Computed values

HSE06, on the structure from r2SCAN, of the electrons alone, at long wavelengths run on Ca(ClO₂)₂ in #5 finished: Δn (HSE06) = 0.199, refractive index n (HSE06) = 1.591